Calculated properties

| compound | case | method | remark | C 1s binding energy (referenced to the vacuum level of the adsorbate-free surface, calibrated to one measured line) [eV] |
|---|---|---|---|---|
| bare (111) slab of bixbyite-phase In2O3 | C atom (bonded to 3 H and Si; C-Si 1.85 Å) of intact adsorbed SiMe2(NMe2)2, coverage 0.56 per nm² | HSE06 ΔSCF on r2SCAN+rVV10 geometries | its lab check passed, but had no case like this | 289.65 |